DFT results

With DFT (r2SCAN), we obtain for HfBaSbP (Cm, monoclinic) a calculated band gap of 0.00 eV.

With OFR2, we obtain for Sn2Ni (Fm-3m, cubic) a volume of 19.9 Å^3/atom.

With DFT (r2SCAN), we obtain for WTi5 (R32) (on the lattice of WAl5) a calculated band gap of 0.00 eV.

Calculations on RhLa2 (R-3m, rhombohedral) with vdW-DF-C09 (remark: without LO-TO splitting) yield a maximum zone-center phonon frequency (no LO-TO splitting) of 144 cm^-1.

With DFT (r2SCAN), we obtain for thallium(I) hexafluorophosphate (R-3m, rhombohedral) (+1.6% biaxial strain in the (0001) plane) (remark: without LO-TO splitting) a maximum zone-center phonon frequency (no LO-TO splitting) of 796 cm^-1.

With PET-MAD-S 1.6 (machine-learned potential), we obtain for TaNb2MoC4 (Pmmm, orthorhombic) a formation energy of -0.51 eV per atom.

With PET-MAD-S 1.6+D3(BJ) (machine-learned potential), we obtain for ordered WS1.5Te0.5 (Pm, monoclinic) a volume of 19.9 Å^3/atom.

Calculations on CdI2-type palladium ditelluride (-1.5% uniaxial strain along [0001]) with PET-OMat-S (machine-learned potential) yield a minimum optical phonon frequency ω_min at the Γ point (imaginary modes negative) of 73.75 cm^-1.

Calculations on BeCaSi2N4 (I-4, tetragonal) with PBEsol+U yield a CBM effective mass of 0.78 m_0.

With rSCAN, we obtain for Ni2RhNb (P4/mmm, tetragonal) a density of states N(E) averaged over approximately E_F ± 0.2 eV of 0.462 states/eV per atom and an average Fermi velocity of 2.527 10⁵ m/s.

With hybrid DFT (HSE06), we obtain for SnCd4Se5 (I4/mmm, tetragonal) a volume of 23.8 Å^3/atom.

Calculations on LuCoC2 (Amm2) (+1.5% shear strain between [001] and [010]) with DFT (PBEsol) yield a minimum optical phonon frequency ω_min at the Γ point (imaginary modes negative) of 175.8 cm^-1.